Calculated properties

According to ωB97M-V//r2SCAN+rVV10, the reaction PH2* → PH* + H* (decomposition of an adsorbed fragment; the group's H moves to a surface Si atom that is bonded to its site) at the two atoms of one dimer (Si-PH2 and bare Si) on otherwise H-terminated 3C-SiC(001)-(2×1) surface (1.52 nm² surface cell) (remark: r2SCAN+rVV10 missed its lab check on barriers; the reference surface relaxed to a lower form) has a barrier height of 1.24 eV and a reverse activation barrier E$_{a}$(rev) of 1.56 eV.

According to r2SCAN+rVV10, the etch step (*Ge)(*GeH)2Ge• + ClF3(g) → (*Ge)(*GeH)2GeF + ClF2(g) (the dangling bond taking F from ClF3) on Ge(110):H (1 H per top Ge) (1.36 nm² surface cell) (remark: this method missed its lab check on barriers; no saddle was found; semilocal DFT tends to lower or remove radicals' barriers) has an activation energy relative to the start of the reaction path of 0.00 eV.

At the r2SCAN+rVV10 level, the etch step COF2(g) → COF (near the surface, with no covalent bond to it) + F (on 3 Mo) (COF2 breaking its C-F bond) on single-layer MoS$_{2}$ with 1 of every 16 top-layer S atoms removed (1.40 nm² surface cell) (remark: not checked against measurements) shows an energy barrier from the adsorbed reactants to the transition state of 1.60 eV, an E$_{TS}$ (relative to separated reactants) of 1.33 eV, a backward barrier of 0.57 eV and an overall reaction barrier, taken as the greatest climb from any state to one after it of 1.60 eV.

At the r2SCAN+rVV10 level, the reaction Nb-O + NH3 → Nb-NH2 + H-O of one molecule with one Nb-O bond in amorphous-phase Nb$_{2}$O$_{5}$ (one representative site, d(Nb–O) = 2.05 Å, ∠Nb–O–Nb = 110°, attacked Nb bound to 7 O, leaving O to 2 Nb) (remark: barely checked against measurements; a learned potential made the glass; other bonds change too; probably about 0.2 eV too low, to judge by coupled cluster on molecules; the search is unsure in glasses with a metal; includes the molecule's move from another atom, where it may react more easily; the attacked bond doesn't fully break) shows an activation energy relative to the molecule's lowest-energy state next to the bond of 2.08 eV.

At the r2SCAN+rVV10 level, the reaction N-SiH2(NEt2)* + NH2 → N-SiH(NH2)(NEt2)* + H (ligand's substitution by a radical; following N-H* + SiH2(NEt2)2 → N-SiH2(NEt2)* + HNEt2; the grafted Si is bonded to one NH of the surface) on NH$_{2}$/NH-terminated β-Si$_{3}$N$_{4}$(0001) (6.0 NH$_{2}$ nm⁻², 6.0 NH nm⁻²) (1.50 nm² surface cell) (remark: not checked against measurements; a barrierless path may exist; a higher saddle may lie on the way; a lower path may exist; an electron probably moves on adsorption; the surface has already gained unpaired spins) shows an activation barrier from the adsorbed state of 0.61 eV.

According to r2SCAN+rVV10, the reaction O-H* + Ta(NMe2)5 → O-Ta(NMe2)4* + HNMe2 (first ligand exchange) on amorphous SiO2 with 4.1 OH per nm² (1.45 nm² cell) (remark: this method missed its lab check on barriers; a barrierless path may exist; a lower path may exist; one patch of a glass that a learned potential made) has an E$_{a}$ (from the adsorbed state) of 0.02 eV, an energy of the transition state with respect to the infinitely separated reactants of -1.24 eV, a back-reaction barrier from the surface-bound products of 0.72 eV and an effective activation barrier E$_{eff}$ (maximum height of any state above any preceding state, desorption included) of 0.49 eV.

At the ωB97M-V//r2SCAN+rVV10 level, the reaction O-Zr(NEtMe)3* + H2O → O-Zr(NEtMe)2(OH)* + HNEtMe (co-reactant's ligand exchange; following O-H* + Zr(NEtMe)4 → O-Zr(NEtMe)3* + HNEtMe; the grafted Zr is bonded to one O and one OH of the surface) on La$_{2}$O$_{3}$ (0001) (hexagonal, hydroxylated, 10.0 OH/nm²) (1.20 nm² surface cell) (remark: r2SCAN+rVV10 missed its lab check on barriers; a higher saddle may lie on the way; the barrier may be largely the molecule's release from another site; the saddle covers only a later part of the step) shows an activation barrier from the adsorbed state of -0.01 eV, a TS energy vs. separated reactants of -0.77 eV and a ΔE‡_overall, largest rise from any state to a subsequent one, desorption step included of 1.26 eV.

According to HSE06-D3(BJ)//r2SCAN+rVV10, the reaction WF6 → WF5* + F* (dissociative adsorption) on bare Cu2O(111) (1.24 nm² supercell) (remark: r2SCAN+rVV10 missed its lab check on barriers; other bonds change too) has an E$_{a}$ (from the adsorbed state) of 0.30 eV and an overall E$_{a}$ (max. rise from any state to a later state) of 0.30 eV.

At the HSE06-D3(BJ)//r2SCAN+rVV10 level, the reaction SiH2Cl2(g) + NH2* → NH(SiH2Cl)* + HCl(g) (exchange with a surface group; the two bonds swap partners) at a surface Ga atom on otherwise clean GaN(10-10) (a neighbouring N bears H, 1.32 nm² cell) (remark: not checked against measurements; a barrierless path may exist; a lower path may exist) shows a reaction barrier starting from an intermediate, E$_{act}$ of 1.62 eV, a TS energy vs. separated reactants of -0.78 eV, an activation energy of the reverse reaction starting from an intermediate of 1.20 eV and a ΔE‡_overall, largest rise from any state to a subsequent one, desorption step included of 1.85 eV.

According to HSE06-D3(BJ)//r2SCAN+rVV10, the reaction SiH3* → SiH2* + H* (decomposition of an adsorbed fragment; the group's H moves to a surface Ga atom that is two bonds from its site, and its Si atom bonds to a surface P atom that is three or more bonds from its site) at two bonded surface atoms (Ga-SiH3 and P-H) on (110) surface of GaP, otherwise clean (1.25 nm² supercell) (remark: r2SCAN+rVV10 missed its lab check on barriers) has an activation energy E$_{a}$ of 0.87 eV and a reverse activation barrier E$_{a}$,r of 0.94 eV.

At the r2SCAN+rVV10 level, the etch step (*NH)2(*O)SiF + HCl(g) → (*NH)(*O)SiClF + *NH2 (HCl breaking the Si-N back bond) on amorphous Si$_{2}$N$_{2}$O surface bearing 1.7 NH$_{2}$ groups, 3.4 OH groups and 3.4 NH groups per square nanometer (Si site with initial bond lengths Si–F 1.59 Å, Si–O 1.64 Å, Si–N 1.69 and 1.71 Å, 1.71 Å bond cleaved, 1.18 nm² cell) (remark: this method missed its lab check on barriers; a higher saddle may lie on the way; a proton is already shared or passed in the adsorbed state; its edge-sharing tetrahedra may be unusually reactive; one patch of a glass that a learned potential made; one site of one small amorphous model; the saddle covers only a later part of the step; the surface is metastable, as it has a lower form) shows an energy barrier from the adsorbed reactants to the transition state of 1.05 eV.

According to HSE06-D3(BJ)//r2SCAN+rVV10, the reaction AsH3(g) → AsH2* + H* (dissociative adsorption; AsH2 goes to the In atom and H to the P atom) at two top atoms that face each other across a trough (bare In and bare P) on pristine (110) facet of InP (1.47 nm² supercell) (remark: r2SCAN+rVV10 missed its lab check on barriers) has an E$_{a}$ (from the adsorbed state) of 0.32 eV, an energy of the transition state with respect to the infinitely separated reactants of -0.48 eV and a reverse activation barrier E$_{a}$,r of 0.42 eV.

According to r2SCAN+rVV10, the ligand transfer F* + Al(C2H5)3 → C2H5* + AlF(C2H5)2, which hands C2H5 to a top Al atom (originally bonded to 6 F) on sixfold-coordinated site on the α-AlF$_{3}$ (01$\bar{1}$2) surface (1.92 nm² surface cell) (remark: this method missed its lab check on barriers; a higher saddle may lie on the way; a lower path may exist) has an intrinsic activation energy (relative to the adsorbed reactant) of 1.32 eV, an E$_{TS}$ relative to the separated reactants of -0.72 eV and an energy barrier of the back reaction from the adsorbed products of 0.80 eV.

At the r2SCAN+rVV10 level, the reaction O-H* + Cu(hfac)2 → O-Cu(hfac)* + Hhfac (first ligand exchange) on monoclinic HfO$_{2}$($\bar{1}$11) with hydroxyl coverages of 2.3 OH/nm² (terminal) and 2.3 OH/nm² (bridging) (1.31 nm² surface cell) (remark: this method missed its lab check on barriers; a higher saddle may lie on the way; a lower path may exist) shows an activation barrier from the adsorbed state of 1.14 eV, a TS energy vs. separated reactants of -1.54 eV, an activation energy of the reverse reaction starting from an intermediate of 0.39 eV and a ΔE‡_overall, largest rise from any state to a subsequent one, desorption step included of 2.38 eV.

According to rev-vdW-DF2//r2SCAN+rVV10, the ligand transfer F* + TiCl4 → Cl* + TiFCl3, which hands Cl to a top Sc atom (originally bonded to 5 F) on ScF3(100) at its fivefold site (1.62 nm² cell) (remark: r2SCAN+rVV10 missed its lab check on barriers; a higher saddle may lie on the way; a lower path may exist) has an intrinsic activation energy (relative to the adsorbed reactant) of 0.63 eV, an E$_{TS}$ relative to the separated reactants of -0.60 eV and an energy barrier of the back reaction from the adsorbed products of 0.03 eV.

At the r2SCAN+rVV10 level, the etch step *W + *NH2 + HF(g) → *W-F + NH3(g) (HF turning NH2 into NH3; once the site has reacted with 2 HF) on bare tetragonal W2N(001), of the β-Mo2N type (1.46 nm² surface cell) (remark: not checked against measurements; the surface is metastable, as it has a lower form) shows an intrinsic activation energy (relative to the adsorbed reactant) of 0.74 eV, an E$_{TS}$ relative to the separated reactants of -0.19 eV and an energy barrier of the back reaction from the adsorbed products of 1.34 eV.

According to RPBE//r2SCAN+rVV10, the reaction O-H* + O-Al(OH)2* → (O)2Al(OH)* + H2O (condensation; following O-H* + AlMe3 → O-AlMe2* + CH4 and then O-AlMe2* + H2O → O-AlMe(OH)* + CH4 and then O-AlMe(OH)* + H2O → O-Al(OH)2* + CH4; the grafted Al is bonded to one O and one OH of the surface) on (0001) surface of α-Al$_{2}$O$_{3}$, hydroxylated with 15.3 bridging OH per nm² (1.37 nm² supercell) (remark: not checked against measurements) has an activation energy E$_{a}$ of 0.75 eV and a back-reaction barrier from the surface-bound products of 0.39 eV.

According to ωB97M-V//r2SCAN+rVV10, the etch step PF3(g) → F (on 2 Zr) + PF2 (on 1 O and 1 Zr), with the surface's Zr-O parted (PF3 breaking its P-F bond) on m-ZrO$_{2}$(001), clean surface (1.07 nm² surface cell) (remark: not checked against measurements; the surface is metastable, as it has a lower form) has an intrinsic activation energy (relative to the adsorbed reactant) of 0.07 eV, an E$_{TS}$ relative to the separated reactants of -0.73 eV, a barrier height for the reverse reaction of 2.53 eV and an overall activation barrier (maximum energy increase from any state to a subsequent one) of 0.07 eV.

At the r2SCAN+rVV10 level, the reaction O-H* + In(acac)3 → O-In(acac)2* + Hacac (first ligand exchange) on hydroxylated wurtzite ZnO(0001), with 5.6 bridging OH per nm² (1.08 nm² cell) (remark: this method missed its lab check on barriers; a higher saddle may lie on the way; crowded by its periodic images; the polar slab has an unscreened field) shows an activation barrier from the adsorbed state of 1.00 eV, a TS energy vs. separated reactants of -1.82 eV and a reverse barrier height with respect to the products in their adsorbed state of 0.09 eV.

According to rev-vdW-DF2//r2SCAN+rVV10, the etch step *OH + *OH → *O + H2O(g) (H2O forming from OH and a neighbouring OH; once the site has reacted with 2 HF) on pristine (111) facet of bixbyite-phase In$_{2}$O$_{3}$ (1.78 nm² surface cell) (remark: not checked against measurements; the initial surface may have a lower form) has a ΔE‡ of 1.37 eV.

According to HSE06-D3(BJ)//r2SCAN+rVV10 with a CCSD(T) cluster correction, the reaction SiH3(g) + H* → SiH4(g) (abstraction by a radical) at a surface Si atom that is rebonded to a step on hydrogen-covered silicon (001)-2×1 surface containing rebonded SB steps (4.73 nm² surface cell) (remark: r2SCAN+rVV10 missed its lab check on barriers; a barrierless path may exist; the surface has already gained unpaired spins) has an activation barrier from the adsorbed state of 0.56 eV.

According to rev-vdW-DF2 on r2SCAN+rVV10 geometries, the reaction Ge-Ge + H2O → Ge-OH + H-Ge of one molecule with one Ge-Ge bond in amorphous GeSe (at the bond with the lowest transition state found) (remark: barely checked against measurements; a learned potential made the glass; probably about 0.2 eV too low, to judge by coupled cluster on molecules) has an activation energy relative to the molecule's lowest-energy state next to the bond of 0.30 eV.

At the PBE0-D3(BJ) on r2SCAN+rVV10 geometries level, the reaction Si-C + CH3OH → Si-OCH3 + H-C of one molecule with one Si-C bond in amorphous SiOCN containing 11 atomic percent hydrogen (modeled as Si$_{40}$O$_{40}$N$_{18}$C$_{10}$H$_{14}$) (for the bond with the lowest-energy transition state found) (remark: barely checked against measurements; the glass is a bond-switching model; probably about 0.2 eV too low, to judge by coupled cluster on molecules) shows an activation energy relative to the molecule's lowest-energy state next to the bond of 0.12 eV.

At the r2SCAN on r2SCAN+rVV10 geometries level, the reaction Si-O + CH3OH → Si-OCH3 + H-O of one molecule with one Si-O bond in amorphous SiOC (9 at.% C, no H, modeled as Si$_{42}$C$_{10}$O$_{64}$) (3-bond average, typical sites) (remark: barely checked against measurements; the glass is a bond-switching model; probably about 0.2 eV too low, to judge by coupled cluster on molecules; at some sites it includes the molecule's move from another atom, where it may react more easily) shows an activation energy relative to the molecule's lowest-energy state next to the bond of 2.30 eV.

According to RPBE//r2SCAN+rVV10, the reaction O-Sn(OMe)3* + H2O → O-Sn(OH)(OMe)2* + MeOH (co-reactant's ligand exchange; following O-H* + Sn(OMe)4 → O-Sn(OMe)3* + MeOH; the grafted Sn is bonded to one O and one OH of the surface) on hydroxylated rutile SnO2(110), with 4.7 terminal OH and 4.7 bridging OH per nm² (1.29 nm² cell) (remark: r2SCAN+rVV10 missed its lab check on barriers; a barrierless path may exist; a lower path may exist; sensitive to the slab's thickness; the starting surface has a lower form) has an E$_{a}$ (from the adsorbed state) of 0.51 eV, an energy of the transition state with respect to the infinitely separated reactants of 0.22 eV, a back-reaction barrier from the surface-bound products of 0.24 eV and an effective activation barrier E$_{eff}$ (maximum height of any state above any preceding state, desorption included) of 0.51 eV.

According to RPBE//r2SCAN+rVV10, the ligand transfer O* + Hacnac → O-H* + acnac* (acnac = 4-iminopent-2-en-2-olate), which hands acnac to a top Mg atom (originally bonded to 5 O) on (100)-oriented MgO with a clean surface (1.41 nm² surface cell) (remark: not checked against measurements; the ligand ends on another atom) has an intrinsic activation energy (relative to the adsorbed reactant) of 0.40 eV, an E$_{TS}$ relative to the separated reactants of 0.46 eV, a barrier height for the reverse reaction of 0.12 eV and an overall activation barrier (maximum energy increase from any state to a subsequent one) of 0.46 eV.

According to r2SCAN+rVV10, the reaction O-Zr(NEtMe)3* + H2O → O-Zr(NEtMe)2(OH)* + HNEtMe (co-reactant's ligand exchange; following O-H* + Zr(NEtMe)4 → O-Zr(NEtMe)3* + HNEtMe; the grafted Zr is bonded to one O and one OH of the surface) on amorphous Ta$_{2}$O$_{5}$ with 4.7×10¹⁴ OH/cm² (1.27 nm² surface cell) (remark: this method missed its lab check on barriers; a barrierless path may exist; a higher saddle may lie on the way; a lower path may exist; one patch of a glass that a learned potential made; other bonds change too; the saddle covers only a later part of the step) has an activation energy from the start of the reaction path of 0.02 eV and a TS energy vs. separated reactants of -1.15 eV.

According to rev-vdW-DF2//r2SCAN+rVV10, the reaction O-H* + W(NtBu)2(NMe2)2 → O-W(NtBu)2(NMe2)* + HNMe2 (first ligand exchange) on OH-covered a-InGaZnO$_{4}$ with 6.9 OH sites per nm² (1.16 nm² supercell) (remark: r2SCAN+rVV10 missed its lab check on barriers; crowded by its periodic images; one patch of a glass that a learned potential made) has an E$_{a}$ (from the adsorbed state) of 0.08 eV, an energy of the transition state with respect to the infinitely separated reactants of -1.05 eV and a back-reaction barrier from the surface-bound products of 0.61 eV.

At the r2SCAN+rVV10 level, the reaction Cl* + SiMe3* → SiMe3Cl (ligand's removal by a reducing agent's fragment; following SiMe3Cl → SiMe3* + Cl*; the grafted Si is bonded to one Rh of the surface) on bare Rh(111) (0.99 nm² cell) (remark: not checked against measurements; r2SCAN+rVV10's magnetism here may be an artefact) shows a barrier height of 1.75 eV, a reverse barrier height with respect to the products in their adsorbed state of 0.76 eV and a ΔE‡_overall, largest rise from any state to a subsequent one, desorption step included of 1.88 eV.

At the HSE06-D3(BJ)//r2SCAN+rVV10 level, the etch step *TiCl3 + HCl(g) → *TiCl3-Cl + H (on 1 Cl) (HCl splitting its H-Cl bond; once the site has reacted with 3 HCl) on bare anatase TiO2(001) (1.28 nm² cell) (remark: not checked against measurements; a barrierless path may exist; a higher saddle may lie on the way; the saddle covers only a later part of the step; the surface is metastable, as it has a lower form) shows an intrinsic activation energy (relative to the adsorbed reactant) of 0.11 eV, an E$_{TS}$ relative to the separated reactants of -0.43 eV and an overall activation barrier (maximum energy increase from any state to a subsequent one) of 0.11 eV.